First-principles data

Within DFT-PBEsol, triclinic Cu₄Pt₂Co in P1 is found to have a formation enthalpy of -0.03 eV/atom.
Within DFT-PBEsol, tetragonal PtSe in P4₂/m is found to have a formation enthalpy of -0.28 eV/atom.
Within DFT (r2SCAN), orthorhombic AuLa₂ in Pnma is found to have a formation enthalpy of -0.64 eV/atom.
Within rev-vdW-DF2, triclinic TiZrSn₂S₄Se₄ in P1̄ is found to have a formation enthalpy of -0.84 eV/atom.
Within hybrid DFT (HSE06), hexagonal Ni₂Nb in P6₃/mmc (remark: doubtful: it includes the strain energy of another functional's geometry) is found to have a formation enthalpy of -0.02 eV/atom.
monoclinic Lu₄Te₃S₄ in C2/m was studied in MACE-MPA-0 (machine-learned potential), where its formation enthalpy equals -1.66 eV/atom.
Within DFT-PBEsol, PtNi6 in R-3m is found to have a formation enthalpy of 0.05 eV/atom.
orthorhombic Ni₅V in Cmmm was studied in DFT-PBEsol, where its formation enthalpy equals -0.18 eV/atom.
Within PET-OMat-S (machine-learned potential), monoclinic SnAl₂ZnN₄ in Pm is found to have a formation enthalpy of -0.66 eV/atom.
Within DFT (r2SCAN), rhombohedral Sn₂Pd₄ScMg in R3̄m is found to have a formation enthalpy of -0.78 eV/atom.
Within optB88-vdW, hexagonal Ga₃Pt₂Sc₃ in P6̄2m (remark: doubtful: it includes the strain energy of another functional's geometry) is found to have a formation enthalpy of -0.92 eV/atom.
Within SevenNet-0 (machine-learned potential), tetragonal Al₃Ru in P4₂/mnm is found to have a formation enthalpy of -0.49 eV/atom.